HfZrSe2Te2 in No. 6, ultrathin sheet, 4 layers / r²SCAN+D3(BJ) (remark: doubtful) / electron affinity χ: 5.02 eV
Rb2CdCl2Br2 in No. 139, (100) face, 10.4 Å film / DFT-PBEsol / electron affinity χ: 3.22 eV